Simulation summary

Formula  Space group  Case  experiment  Theory  Result
In$_3$Ga$_2$P$_4$Sb  Cm  shear strain of +0.75% between the [100] and [010] directions  -  r²SCAN  strain energy 0.130 meV per atom; τ 0.221 GPa
KAg$_2$PSe$_4$  I$\bar{4}$2m  -  -  r²SCAN  CBM effective mass 0.19 m_e
SrHOBr  P6$_3$mc  -  -  SCAN+rVV10  atomic volume 20 Å^3/atom
NbTiSi$_4$  Amm2  -  -  WC  near-Fermi-level density of states (DOS, window half-width ≈ 0.2 eV) 0.440 states/eV per atom
rock-salt indium arsenide  Fm$\bar{3}$m  uniaxially strained by -4.5% along [110]  unstrained InAs (F-43m): density = 5.61 g/cm³  r²SCAN  density 6.982 g/cm3; average nearest-neighbor distance 2.820 Å; shortest As–neighbor distance in the first coordination shell 2.820 Å; maximum distance from As to its first-shell neighbors 2.846 Å; average transverse strain 1.484 %
W$_2$Ru$_2$CN  Pm  -  -  PET-OMat-S (machine-learned potential)  bulk modulus B 298 GPa
In$_2$GaAlP$_3$Sb  Cm  +2% biaxial strain parallel to (001)  -  PBEsol  atomic volume 25 Å^3/atom
Ba3SrHf2Se8  C2  -  -  TPSS  calculated electronic band gap 2.6 eV